ZnCd2Se2Te [P3m1] / GW (G0W0@PBE) / calculated band gap: 1.0 eV
ZnGe4S5 [I4/mmm] / r²SCAN+rVV10 (remark: doubtful: the gap is so narrow that the bands may be crossed or inverted) / calculated band gap: 0.1 eV
cubic BaTiO3, at 4 GPa, started as Pm-3m / HSEsol / calculated band gap: 3.2 eV [experiment: BaTiO3 (Pm-3m) at ambient pressure: band gap 3.41 eV (thermal gap from high-temperature equilibrium conductivity (above 600 C), conductivity minimum vs PO2)]
Ta4NbV3C4 [Pm] / r²SCAN+rVV10 / calculated band gap: 0.0 eV